Calculations on Eu on Al's site in Al7BN8 [Cm] (site 4b at 0.34 0.24 0.17, in the growth that favours it most) with r2SCAN with HSE06 band edges yield a formation energy at the VBM for charge state +3 of 0.74 eV, a formation energy at the VBM for charge state +2 of 0.74 eV, a formation energy at the VBM for charge state +1 of 1.17 eV, a formation energy at the VBM for charge state 0 of 2.63 eV, a formation energy at the VBM for charge state -1 of 5.43 eV and a formation energy at the VBM for charge state -2 of 11.14 eV.

Calculations on the (10-10) Y3Mg3Ir2Pd surface [P-62m] (outermost layer Y, subsurface Ir) with r²SCAN yield a surface energy per unit area of 1.2 J/m^2.

With r2SCAN+U, we obtain for the (10-1) Co2P3O10 surface [P-1] (outermost layer O, subsurface O, P, O and Co, from the bulk band edges) an ionisation energy of 7.9 eV.

With r2SCAN with HSE06 band edges, we obtain for a vacant O site (Va_O) in tribarium silicate (Ba3SiO5) [I4/mcm] (Wyckoff position 4c at (0, 0, 0), growth conditions giving the defect its lowest formation energy) (remark: further charges may be stable) an E_form (EF at midgap) of -0.27 eV.

Calculations on a Sn-for-Bi substitution (Sn_Bi) in NdBi2O4I [P4/mmm] with HSE (remark: 4f levels left out) yield a (0/1+) donor level above the valence band of 0.95 eV, a (0/1+) donor level below the conduction band of 1.10 eV, a (1−/0) acceptor level above the valence band of 1.18 eV and a (1−/0) acceptor level below the conduction band of 0.87 eV.

With r2SCAN+rVV10, we obtain for the (1-10) C7H5LaO7S surface [P-1] (outermost layer 2 H (out of 3 H), subsurface H (out of 3 H) and CHO2) an occupied surface-state energy referenced to the valence band top of 0.30 eV and a mean of the two principal surface stresses (tension positive) of 0.4 N/m.

Calculations on diffusion of interstitial K in zinc-blende boron nitride (+1 charge state) with HSE yield a ΔEm for 3D migration of 1.53 eV.

With r²SCAN, we obtain for the (001) yavapaiite-type BaGe(PO4)2 surface (outermost layer a half-occupied layer of Ba, subsurface O) a surface energy per unit area of 0.9 J/m^2.

With r2SCAN+U, we obtain for the (10-10) Ba2CrNbO6 surface [P63/mmc] (outermost layer 2 O, subsurface a half-occupied layer of Ba2Cr4O2 and 4 O) a μ_loc (topmost Cr atoms) of 2.25 Bohr magnetons.

With r²SCAN, we obtain for the (100) Ca3Ga2N4 surface [C2/c] (outermost layer a half-occupied layer of Ca, subsurface CaN) an outward relaxation of surface Ca atoms relative to the slab center of -0.12 angstrom.

With r²SCAN, we obtain for the (10-14) dolomite-type MgSn(BO3)2 surface (outermost layer 2 O, subsurface MgSnB2O2, from the bulk band edges) an ionisation energy of 8.2 eV.

With DD-RSH-CAM, we obtain for interstitial O (O_i) in tin(IV) selenite (Sn(SeO3)2) [P21/c] a (0/2+) transition level above the valence band of 1.15 eV, a (0/2+) transition level below the conduction band of 5.60 eV, a (2−/0) transition level above the valence band of 5.05 eV and a (2−/0) transition level below the conduction band of 1.70 eV.

Calculations on Va_In-mediated Ti_In diffusion in indium(III) phosphide (InP) (-2 charge state) with HSE yield a ΔEm for 3D migration of 1.58 eV and a highest TS energy among impurity hops of 1.36 eV.

With r2SCAN with HSE06 band edges, we obtain for a substitutional B atom (B_Ge) in type-II clathrate germanium (8a site (0.12, 0.12, 0.12), most favorable growth conditions for the defect) an E_form (EF at midgap) of 1.30 eV.

With r²SCAN, we obtain for the (100) surface of Ga2SnO4 [Ama2] (ending in half a plane of SnO over O) a surface energy per unit area of 0.8 J/m^2.

Calculations on antisite As on the Ga sublattice (As_Ga) in luzonite Ga3AlAs4 with r2SCAN with HSE06 band edges (remark: further charges may be stable) yield a ZPL energy for hole capture by the 0 charge state of 0.87 eV, a relaxation energy for hole capture in charge state 0 of 0.10 eV, a luminescence peak if a centre of charge 0 captures a hole radiatively of 0.77 eV and a full width at half maximum of the emission band at 300 K for hole capture at charge 0 of 0.17 eV.

With r2SCAN with HSE06 band edges, we obtain for interstitial N (N_i) in Sr3WN4 [Pmn21] a number of unpaired electrons in the +1 charge state of 2, a number of unpaired electrons in the 0 charge state of 1 and a number of unpaired electrons in the -1 charge state of 0.00.

Calculations on the (10-11) SrMgAu2Ga2 surface [P-3m1] (outermost layer a half-occupied layer of Mg, subsurface Au) with r²SCAN yield an outward relaxation of surface Mg atoms relative to the slab center of -0.18 angstrom.

Calculations on the (103) CaB2C2 surface [I4/mcm] (outermost layer BC, subsurface Ca, from the bulk band edges) with r²SCAN yield a conduction band minimum below the vacuum level of 3.1 eV.

With r2SCAN with HSE06 band edges, we obtain for a F-for-O substitution (F_O) in Sr4CaO5 [I4/m] (Wyckoff position 2b at (0, 0, 0.5), most favourable chemical potential limit for the defect) (remark: further charges may be stable) an E_form (EF at midgap) of -1.17 eV.

Calculations on the (101) YCoNiSi2 surface [I-4m2] (outermost layer a half-occupied layer of Y, subsurface Co) with r²SCAN yield an E_vac − EF of 3.3 eV.

Calculations on a Se-for-S substitution (Se_S) in boron disulfide (BS2) [P21/c] (site 4e, (x, y, z) = (0.39, 0.74, 0.78), μ limit with the lowest defect E_form) with r2SCAN+rVV10 with HSE06 band edges yield an E_form (EF at midgap) of 0.03 eV.

With r2SCAN+rVV10, we obtain for BiScS2 [C2/c] a V/N of 24 A^3/atom.

Calculations on the Zn-Mg pair (Zn_Ga–Mg_Ga) in β-gallium(III) oxide [C2/m] with HSE (remark: the host may rearrange around Mg_Ga–Zn_Ga(+1)) yield a total magnetic moment in charge state +1 of 1 Bohr magnetons.